First-principles data

A complex of palladium at a substitutional site and the hydrogen interstitial in silicon (in its lowest form at each charge) was studied in r2SCAN meta-GGA, where its (0/+1) CTL above the VBM equals 0.28 eV, its pressure coefficient of ε(+1/0) − E_V equals -1 meV/GPa and its rate of change with pressure of E_C − E_T for the (+1/0) level equals -17 meV/GPa.

Within harmonic transition-state theory on RPBE//rev-vdW-DF2, the loss of one H atom from adsorbed CH3C(O)O to the Pt(111) surface, leaving CH2C(O)O* and H* is found to have a base-10 logarithm of the forward reaction rate constant in s⁻¹ at 200 °C of -6.3, a base-10 logarithm of the forward reaction rate constant in s⁻¹ at 300 °C of -3.1, a base-10 logarithm of the forward reaction rate constant in s⁻¹ at 400 °C of -0.8 and a log10 of the site-normalized backward rate constant in s⁻¹ at unit coverages, 300 °C of 5.9.

Within harmonic transition-state theory on r²SCAN+rVV10//rev-vdW-DF2, Zn(C2H5)2(a) → Zn(C2H5)(a) + C2H5(a) on bromine-precovered molybdenum (110) at 5.3 Br nm⁻² (1.12 nm² cell) (remark: the same calculation in rev-vdW-DF2 missed its lab check on clean surfaces' barriers; the layer rearranges into a higher form than its reference, and a lower one may exist; may be too fast, as any rise to the separated fragments isn't counted) is found to have a base-10 logarithm of the forward reaction rate constant in s⁻¹ at 200 °C of 11.3, a base-10 logarithm of the forward reaction rate constant in s⁻¹ at 300 °C of 11.6, a base-10 logarithm of the forward reaction rate constant in s⁻¹ at 400 °C of 11.8 and a log₁₀ of the reaction probability per gas-surface collision at 300 °C, without blocking by the layer of 0.0.

the reaction Mo(NH3)I3* → Mo(NH2)(HI)I2* on Mo/N-terminated β-Mo2N(001) was studied in rev-vdW-DF2 (remark: this method puts whole depositions too far uphill; close to its periodic image, so may depend on the cell's size), where its Δ_rE for separately adsorbed species equals 0.79 eV.

Magnesium-site mercury in magnesium oxide (net spin 1 μB at charge +1 and 0 μB at charge 0) was studied in HSE06 + one-dimensional multiphonon theory (remark: other routes probably dominate; such values missed their lab check badly, and real capture can be far faster), where its hole-capture cross section of the 0 charge state at 300 K, direct multiphonon process equals 3e-18 cm², its hole-capture cross section of the 0 charge state at 150 K, direct multiphonon process equals 4.5e-18 cm², its hole-capture cross section of the 0 charge state at 450 K, direct multiphonon process equals 2.3e-18 cm², its C_p (300 K, direct multiphonon capture, defect charge q = 0 before capture) equals 2.4e-11 cm³/s and its E_a of the hole-capture cross-section σ_p(T) around 300 K (initial charge state q = 0) equals -0.02 eV.

Within rev-vdW-DF2, the dissociation of adsorbed SiHCl into adsorbed SiCl and H on Si/Ti-terminated C54 TiSi2(131) (a < b < c setting) (remark: this method missed its lab check; further bonds break past the saddle) is found to have an E_a from the adsorbed reactant of 0.37 eV.

Zr(NMe2)4 adsorbed on fluorinated bixbyite Y2O3(111), with 3.1 bridging F per nm² (coverage 0.52 per nm², intact) was studied in r²SCAN+rVV10, where its adsorption-induced deformation energy of the surface equals 0.45 eV, its adsorbate preparation energy equals 1.16 eV, its E_int between the deformed adsorbate and surface equals -4.34 eV and its E_ads,nl (nonlocal dispersion part of the adsorption energy) equals -0.95 eV.

Within HSE06 hybrid DFT, N on O's site next to N on O's site in ZrSiO4 (space group I41/amd) (charge -1, spin 1/2, about C1 symmetry, nucleus: Zr with 2 N at 2.04 to 2.26 Å and 6 O at 2.17 to 2.38 Å, 2.26 Å from the atom with the most spin) (remark: this charge is never the stable one; the isotropic part lacks core polarization) is found to have an axial hyperfine parameter b of ⁹¹Zr (defined by A∥ = a + 2b) of 0.50 MHz.

Within r²SCAN+rVV10, the reaction O-H* + Sn(dmamp)2 → O-Sn(dmamp)* + Hdmamp (first ligand exchange; dmamp = 1-dimethylamino-2-methyl-2-propoxo) on rutile SnO2(110), hydroxylated with 4.7 terminal OH/nm² and 4.7 bridging OH/nm² (1.29 nm² cell) (remark: crowded by its periodic images; sensitive to the slab's thickness) is found to have a q_Bader of the reacting H atom at the TS of 0.61 e, a q_Bader of the reacting Sn atom at the TS of 2.19 e and a q_Bader of the reacting N atom at the TS of -1.10 e.

An In atom (bonded to 6 O at 2.10 to 2.38 Å) in amorphous indium gallium oxide with an atomic In:Ga ratio of 1:2 (defect-free, quenched sample 8) was studied in HSE06 on r²SCAN geometries (remark: such values missed their lab check, which had only other elements; a learned potential made the glass), where its ¹¹⁵In quadrupolar coupling constant C_Q equals 297 MHz.

Br on O's site in wurtzite ZnO (space group P63mc) (charge +1, no free-carrier scattering, 1e20 defects/cm³) was studied in PBEsol (partly with r²SCAN force constants) + T-matrix and Boltzmann transport (remark: the same calculation in r2SCAN missed its lab check on dopants that give free carriers; the defect's scattering is probably a little low), where its in-plane (⊥ c) lattice thermal conductivity at 300 K equals 27.8 W/mK and its c-axis lattice thermal conductivity κ_L at 300 K equals 31.7 W/mK.

Cl on O's site in a stack of amorphous Ta2O5 between TiN(001) electrodes with 5.2 more O per nm² (2.2 Å from the electrode's outer plane at interface 1, at a site bonded to 1 Ta + 1 Ti, 8.6×10¹³ per cm²) was studied in LAK (remark: one site in one model; not checked against measurements), where its E^f at E_F of the metal electrode, vs. Cl2 and O2 molecules equals 3.03 eV.